Computed values

Formula & Space group & Functional & Remark & ω$_{max}$(Γ) [cm^-1] \\
\hline
Na2CdI4 & Cmmm & PBEsol+D3(BJ) & without LO-TO splitting & 189 \\